Simulation summary

crystal	space group	system	method	result
In3Ga3PSb5	Pm	+1.6% uniaxial strain along [001]	GGA-PBEsol	energy relative to the unstrained cell 1.971 meV/atom; uniaxial stress, positive in tension 1.353 GPa
VW3	Immm	-0.8% biaxial strain in the (010) plane	SevenNet-l3i5 (machine-learned potential)	energy relative to the unstrained cell 2.023 meV/atom; mean in-plane stress, positive in tension -2.648 GPa
PtCu3	P4/nmm	+2.4% biaxial strain in the (001) plane	PET-MAD-S 1.6 (machine-learned potential)	energy relative to the unstrained cell 3.287 meV/atom; mean in-plane stress, positive in tension 1.454 GPa
TiRh7	Fm-3m	+2% biaxial strain in the (110) plane, other dimensions held	GFN1-xTB (tight binding)	energy relative to the unstrained cell 15.51 meV/atom; mean in-plane stress, positive in tension 7.650 GPa